Simulation summary

Compound  Space group  Case  Theory  Result
TaAs$_2$PO$_{10}$  Fmmm  at 8 gigapascals  PBEsol  volume 9.5 Å³/atom
indium bismuthide  P4/nmm  +1% [110] uniaxial strain  r2SCAN  energy relative to the unstrained cell 0.367 meV/atom; uniaxial stress, positive in tension 0.340 GPa
TiFeRhGe  F-43m  on the lattice of MnFeRhGe  r2SCAN  density of states within about 0.2 eV of the Fermi level 0.418 states/eV per atom; mean Fermi velocity 2.945 10⁵ m/s; spin polarisation near the Fermi level 91.26 %; shear modulus (Hill average) 64.37 GPa; Young's modulus (Hill average) 178.0 GPa; elastic constant C11 287.8 GPa
Fe$_4$Co$_3$Ni  Pmmm  -  SCAN  density of states within about 0.2 eV of the Fermi level 0.752 states/eV per atom; spin polarisation near the Fermi level -64.92 %; largest spin moment on one atom 3.020 μB
Pb$_3$ZnSTe$_3$  R3m  -  PBEsol  volume 36.8 Å³/atom
Zr$_2$PdSi$_2$  Immm  at 4.5 gigapascals  CHGNet 0.3.0 (machine-learned potential)  volume 16.7 Å³/atom
Ba$_6$Zn$_2$HgIn$_3$  Immm  [010], [100] shear strain component = +6.75%  HSE06  theoretical band gap 0.00 eV
Ba$_2$LaSbO$_6$  R-3  (0001)-plane biaxial strain: -0.5%  PBEsol  strain normal to the (0001) plane 0.546 %